Calculated properties

clean Mo(110) vs. amorphous SiO2 with 4.1 OH/nm², initial uptake of MoO2Br2 after the inhibitor bis(dimethylamino)dimethylsilane (100 Pa; a layer with a one-molecule gap in each cell wherever it stays), precursor at 10 Pa / transition-state theory on optB88-vdW//r²SCAN+rVV10 (no better than guessing on published processes) (remark: r2SCAN+rVV10 missed its lab check on sticking probabilities; first steps on ideal surfaces, not a film's selectivity; one patch of a glass that a learned potential made; the slab has a lower form; this approach missed its lab check on selectivity; uptake on Mo(110) is rough) / log10[uptake rate on Mo(110) / uptake rate on SiO2] at 250 °C: 4.3